Simulation summary

## InAl3AsBi3 [Amm2, No. 38]
PBEsol results
remark: without LO-TO splitting
highest zone-center phonon: 317 cm-1

## LaPdPb2Si [I4mm, No. 107]
r²SCAN+rVV10+SOC results
density of states within about 0.2 eV of the Fermi level: 0.278 states/eV per atom

## TiRhAs [F-43m, No. 216]
r2SCAN results
lattice constant a: 5.856 Å
density: 7.466 g/cm³
mean distance to the nearest neighbour: 2.536 Å

## zinc tin diphosphide (ZnSnP2) [P-4m2, No. 115], biaxially strained by +1.6% in the (001) plane, cell otherwise fixed
PET-MAD-S 1.6 (machine-learned potential) results
energy relative to the unstrained cell: 5.294 meV/atom
mean in-plane stress, positive in tension: 2.270 GPa

## SrAuSi3 [I4mm, No. 107]
HSE06 results
remark: doubtful: it includes the strain energy of another functional's geometry
formation energy: -0.34 eV/atom

## Al4SbAsBi2 [I-4]
PBEsol results
remark: without LO-TO splitting
highest zone-center phonon: 336 cm-1

## Mg2CdZn2O5 [R3m]
PBEsol results
lowest optical phonon at the zone centre (negative if imaginary): 45.16 cm⁻¹

## Cd3Se2Te [P3m1, No. 156], biaxially strained by +3% in the (0001) plane, cell otherwise fixed
HSE06 results
calculated smallest direct gap: 0.950 eV
energy relative to the unstrained cell: 17.07 meV/atom
mean in-plane stress, positive in tension: 2.751 GPa